{"formula": "MgO in the rock-salt structure", "case": "biaxially strained (111) film, ε = +1%, space group R-3m", "xc": "r²SCAN+rVV10", "remark": "not checked against measurements", "calculated band gap [eV]": 5.5}
{"formula": "perovskite-type KTaO3", "case": "(001) film at +3% biaxial strain, space group Amm2", "xc": "HSE06 on r²SCAN+rVV10 geometries", "remark": "not checked against measurements", "calculated band gap [eV]": 4.0}